Calculated properties

[BEEF-vdW] monoclinic TcMnHg2F12 (C2/m) (remark: doubtful: it includes the strain energy of another functional's geometry): HgTcF6–HgMnF6 mixing energy (C2/m endmembers as reference) = 13.61 meV atom⁻¹